Computed values

[DFT (r2SCAN)] CaB2NbO6 (space group R-3, no. 148), neutral V_Ca center, calculated in a cell of 40 atoms: mean outward shift of the defect site's first shell of neighbours = 0.170 Å, largest shift of a host atom = 0.174 Å